According to DFT-PBEsol, TiNbSi4 (space group F222) has a D(E) averaged from about 0.4 eV below to about 0.4 eV above E_F of 0.278 states/eV per atom.
According to DFT-r2SCAN, Li4RhH4 (space group I4/m) has a D(E) averaged from about 0.4 eV below to about 0.4 eV above E_F of 0.130 states/eV per atom.
According to DFT (LDA), Cu substituting for Ni in YNi2Si2 (space group I4/mmm) (10% Cu) has a D(E) averaged from about 0.4 eV below to about 0.4 eV above E_F of 0.539 states/eV per atom.
At the DFT-PBE level, a neutral Se monovacancy (site 3 of 8) in Hf4TiS2Se8 (space group P3m1) (45-atom host supercell) shows a D(E) averaged from about 0.4 eV below to about 0.4 eV above E_F of 0.243 states/eV per atom.